First-principles data

clean Si(001)-(2×1) surface, band of the Si-C stretch of CH3 bonded to Si (mixed with the wag of SiH2 bonded to C and Ge; one mode per cell) at the reacting site after the step SiH3CH3(g) → SiH2CH3* + H* (at the two atoms of one dimer (bare Si and bare Ge)), 2.4 nm² cell by DFT-PBEsol (remark: the product may have lower forms) => ν̃_harm 697 cm-1
otherwise H-passivated (110) surface of Ge, band of the bend of GeH bonded to two Ge (the higher in wavenumber of 2 such; one mode per cell) at the reacting site after the step GeH3* → GeH* + H2(g) (at two bonded surface atoms (Ge-GeH3 and Ge-H)), 1.4 nm² cell by rev-vdW-DF2 (remark: the product may have lower forms) => ν̃_harm 512 cm-1